DFT results

Compound & Space group & System & Functional & Remark & Charge-state -2 relaxation volume, Fermi level pinned to the valence band edge [Å³] & V$_{rel}$ (q = -2, E$_{F}$ = CBM) [Å³] & Linear strain dependence of the formation energy under in-plane biaxial tension on (001), defect charge -2, Fermi level pinned at the valence band edge [meV/%] & Formation energy change per unit tensile strain under [100] uniaxial stress, q = -2, E$_{F}$ at the valence band maximum [meV/%] \\
\hline
HfZrO4 & Pc & W on Hf's site next to a vacancy of Hf, an ordered alloy, in its lowest form at each charge & HSE & not checked against measurements & 4.0 & 0.5 & -41 & 10 \\